crystal, symmetry, case, method, remark, ε_s
BaSrAl4O8, P-31m, -, r2SCAN, -, 10.4
BaCaBiAsO6, R3, on the lattice of BaCaBiSbO6, PBEsol, -, 56.0
cesium dichloroiodate, P63/mmc, at the lattice parameters of RbICl2, r2SCAN, -, 4.6
lanthanum iridium hydride (LaIrH6), R-3m, -2.4% biaxial strain parallel to (11-20), r2SCAN+D3(BJ), -, 22.7
Ca2SiSe4, Ama2, -, PBEsol, -, 13.2
Al2PSb, Pmc21, -, PBEsol, doubtful, 12.4
sodium lutetium oxide (NaLuO2), P63/mmc, -, N12, -, 14.3
Mg2TaN3, Cmc21, -, PBEsol, -, 9.8
zinc silicon nitride, I-42d, -, r2SCAN, -, 9.2
cesium lithium selenide (CsLiSe), P-6m2, -, PBEsol, -, 8.7
Rb2SeBr4I2, C2/m, -, PBEsol, -, 10.3
potassium sodium arsenide (K2NaAs), F-43m, -, PBEsol, doubtful, 19.0